Simulation summary

formula, symmetry, system, functional, remark, result
Hf on W's site in free-standing monolayer 2H-WS2, -, -, HSE, such values missed their lab check, acceptor ionization energy (0/-) 0.85 eV; transition level ε(0/-) measured down from the CBM 1.51 eV; position of the 0/-1 defect transition level relative to E_vac -5.26 eV; transition level ε(-/2-) measured from the VBM 1.87 eV; transition level ε(-/2-) measured down from the CBM 0.49 eV; position of the -1/-2 defect transition level relative to E_vac -4.24 eV
B-Ta2O5, C2/c, Mo substitutional on Ta (Mo_{Ta}), r2SCAN with HSE06 band edges, less sure for a partly filled d or f shell; a charge may not be stable; the host's gap is unsure, acceptor ionization energy (0/-) 3.50 eV; transition level ε(0/-) measured down from the CBM 1.24 eV; transition level ε(-/2-) measured from the VBM 3.66 eV; transition level ε(-/2-) measured down from the CBM 1.08 eV
"ruthenium interstitial in hydrogenated SiCN glass, 21 at.% hydrogen", -, mean over cells' lowest sites, r²SCAN, not checked against measurements; the glass is a bond-switching model; the guest binds to a flaw of the glass in some cells; charge or spin leaves the guest in some cells; inside a band, transition level ε(4+/3+) measured from the VBM -1.38 eV; transition level ε(2+/+) measured from the VBM -0.23 eV
theta-Al2O3, -, "F–vacancy defect pair (F_{O}–V_{Al}), in its lowest form at each charge", DD-r2SCAN, not checked against measurements, acceptor ionization energy (0/-) 2.19 eV; linear pressure coefficient of ε(0/-1) − E_VBM -12 meV/GPa; pressure derivative of the (0/-1) level depth below the conduction-band minimum 58 meV/GPa
"germanium–nitrogen-vacancy complex, with germanium on the boron sublattice, in a free-standing hexagonal BN monolayer", -, -, r2SCAN+rVV10 + spin-orbit coupling, such values missed their lab check, transition level ε(2+/+) measured from the VBM -1.57 eV; position of the +2/+1 defect transition level relative to E_vac -7.61 eV; transition level ε(+/0) measured from the VBM 0.35 eV; position of the +1/0 defect transition level relative to E_vac -5.69 eV; acceptor ionization energy (0/-) 4.25 eV; position of the 0/-1 defect transition level relative to E_vac -1.79 eV
alpha-AlF3, R-3c, Ni interstitial (Ni_{i}), r2SCAN with HSE06 band edges, a lower state may be missing; less sure for a partly filled d or f shell; the host's gap may be too narrow, transition level ε(+/0) measured from the VBM 8.46 eV; donor ionization energy (+/0) 2.05 eV; acceptor ionization energy (0/-) 9.09 eV; transition level ε(0/-) measured down from the CBM 1.43 eV; transition level ε(-/2-) measured from the VBM 9.43 eV; transition level ε(-/2-) measured down from the CBM 1.09 eV
4H-SiC, -, "Pt substitutional on Si (Pt_{Si}), on the hexagonal site of Si, net spin 2 μB at charge 0 and 3 μB at charge -1", r²SCAN, the spin is unsure; this method missed its lab check, acceptor ionization energy (0/-) 1.39 eV; transition level ε(0/-) measured down from the CBM 1.22 eV
Ga replacing one Sn atom in isolated 1L puckered SnS, -, -, HSE, such values missed their lab check, transition level ε(+/-) measured from the VBM 1.30 eV; transition level ε(+/-) measured down from the CBM 0.93 eV; position of the +1/-1 defect transition level relative to E_vac -3.91 eV
Co atom inserted into amorphous Si3N4, -, mean over cells' lowest sites, HSE06 on r2SCAN geometries, not checked against measurements; a learned potential made the glass; the guest binds to a flaw of the glass in some cells; charge or spin leaves the guest in some cells; an electronic state is unsure; inside a band, transition level ε(3+/2+) measured from the VBM -0.44 eV
O on P's site in free-standing monolayer phosphorene, -, -, r2SCAN+rVV10, such values missed their lab check, transition level ε(+/0) measured from the VBM -0.28 eV; donor ionization energy (+/0) 1.31 eV; position of the +1/0 defect transition level relative to E_vac -5.47 eV; acceptor ionization energy (0/-) 0.80 eV; transition level ε(0/-) measured down from the CBM 0.24 eV; position of the 0/-1 defect transition level relative to E_vac -4.40 eV
cubic Y2O3, Ia-3, "F on O's site next to F on O's site, in its lowest form at each charge", r²SCAN, the pair may not be bound; its two charges lie on unlike sites or axes; not checked against measurements, transition level ε(2+/0) measured from the VBM 3.93 eV; linear pressure coefficient of ε(+2/0) − E_VBM 8 meV/GPa; pressure derivative of the (+2/0) level depth below the conduction-band minimum 19 meV/GPa
c-Si, -, "Zn–vacancy defect pair (Zn_{Si}–V_{Si}), net spin 0 μB at charge 0 and 1 μB at charge -1", HISS, it has rearranged away from the named sites; this method missed its lab check, acceptor ionization energy (0/-) 0.58 eV; transition level ε(0/-) measured down from the CBM 0.84 eV
an extra Sr atom in fluorosilicate glass (SiOF) with 7% F, -, mean over cells' lowest sites, r2SCAN+rVV10 on r2SCAN geometries, not checked against measurements; the glass is a bond-switching model, transition level ε(2+/0) measured from the VBM 4.15 eV
tellurantimony (Sb2Te3), -, Si substitutional on Sb (Si_{Sb}), r2SCAN+rVV10 with HSE06 band edges + a hydrogenic model with r2SCAN's band mass, "an unsure finite-size correction; spin-orbit coupling matters here, and is left out; this method missed its lab check", acceptor ionization energy (0/-) 0.00 eV; transition level ε(0/-) measured down from the CBM 0.43 eV
YAG (Y3Al5O12), Ia-3d, B on O's site, r2SCAN with HSE06 band edges, an unsure finite-size correction; the host's gap may be too narrow, transition level ε(5+/3+) measured from the VBM 2.78 eV; transition level ε(5+/3+) measured down from the CBM 3.47 eV; transition level ε(3+/2+) measured from the VBM 3.84 eV; transition level ε(3+/2+) measured down from the CBM 2.41 eV
rutile MgF2, P42/mnm, Ta substitutional on Mg (Ta_{Mg}), HSE, "spin-orbit coupling matters here, and is left out; less sure for a partly filled d or f shell; the host's gap may be too narrow", transition level ε(3+/2+) measured from the VBM 3.08 eV; transition level ε(3+/2+) measured down from the CBM 6.39 eV; transition level ε(2+/+) measured from the VBM 5.12 eV; transition level ε(2+/+) measured down from the CBM 4.34 eV; transition level ε(+/0) measured from the VBM 7.34 eV; donor ionization energy (+/0) 2.12 eV
tetragonal TiPbO3, -, F interstitial (F_{i}), r2SCAN with HSE06 band edges, a lower state may be missing; the host's gap is unsure; the carriers probably lie mostly on the host's atoms; the guest may have taken a host atom's site, transition level ε(+/-) measured from the VBM 0.80 eV; transition level ε(+/-) measured down from the CBM 2.25 eV
2H-MoSe2, P63/mmc, Ni interstitial (Ni_{i}), G0W0 from r2SCAN + r2SCAN+rVV10 relaxation energies, a lower state may be missing; less sure for a partly filled d or f shell; not converged with the cell's size; not checked against measurements, transition level ε(+/0) measured from the VBM 0.10 eV
GeSi3, P-4m2, "Hf on Si's site, an ordered alloy, on the 2g site with 2 Si + 2 Ge neighbours at a mean 2.38 Å", DD-RSH-CAM, "spin-orbit coupling matters here, and is left out; less sure for a partly filled d or f shell; a charge may not be stable; this method missed its lab check", transition level ε(2+/0) measured from the VBM 0.06 eV; transition level ε(2+/0) measured down from the CBM 0.84 eV
Y adatom on a freestanding 2H-MoS2 monolayer, -, -, rev-vdW-DF2, the same atoms are lower as another defect; such values missed their lab check, transition level ε(+/0) measured from the VBM 1.04 eV; donor ionization energy (+/0) 0.69 eV; position of the +1/0 defect transition level relative to E_vac -5.12 eV; acceptor ionization energy (0/-) 1.89 eV; transition level ε(0/-) measured down from the CBM -0.16 eV; position of the 0/-1 defect transition level relative to E_vac -4.27 eV
β-Si3N4, -, Au substitutional on Si (Au_{Si}), HSE, "spin-orbit coupling matters here, and is left out; less sure for a partly filled d or f shell; the host's gap may be too narrow", transition level ε(+/0) measured from the VBM 0.37 eV; donor ionization energy (+/0) 5.39 eV; acceptor ionization energy (0/-) 1.25 eV; transition level ε(0/-) measured down from the CBM 4.52 eV; transition level ε(-/2-) measured from the VBM 2.37 eV; transition level ε(-/2-) measured down from the CBM 3.39 eV
cristobalite-like GeSe2, I-42d, Hf substitutional on Ge (Hf_{Ge}), DD-RSH-CAM, "spin-orbit coupling matters here, and is left out; less sure for a partly filled d or f shell", transition level ε(0/2-) measured from the VBM 2.07 eV; transition level ε(0/2-) measured down from the CBM 0.80 eV
anatase TiO2, I41/amd, B substitutional on O (B_{O}), r2SCAN with HSE06 band edges + a hydrogenic model with r2SCAN's band mass, an unsure finite-size correction; the host's gap is unsure, transition level ε(5+/4+) measured from the VBM 3.52 eV; transition level ε(5+/4+) measured down from the CBM 0.11 eV
rhombohedral NbLiO3, R3c, Ni substitutional on Li (Ni_{Li}), HSE, less sure for a partly filled d or f shell; a charge may not be stable; the host's gap is unsure; this method missed its lab check, transition level ε(3+/2+) measured from the VBM 1.30 eV; transition level ε(3+/2+) measured down from the CBM 3.93 eV; transition level ε(2+/+) measured from the VBM 1.32 eV; transition level ε(2+/+) measured down from the CBM 3.91 eV; transition level ε(+/0) measured from the VBM 4.64 eV; donor ionization energy (+/0) 0.59 eV